Calculated properties

At the harmonic transition-state theory on optB88-vdW//rev-vdW-DF2 level, the reaction NH3* + F* → NH2* + HF* on Mo(321) precovered with 10.8 F per nm² (lateral cell area: 1.11 nm²) (remark: the same calculation in rev-vdW-DF2 missed its lab check on clean surfaces' barriers) shows a log10 of the backward rate constant in s⁻¹ (300 °C, per site at unit coverages) of 8.4.
According to rev-vdW-DF2, the reaction SiCH3* + H* → CH4* + Si* on Si/Ti-terminated C54-TiSi2(131) (axes a < b < c) (remark: not checked against measurements) has a reaction energy (each species adsorbed separately) of -0.25 eV.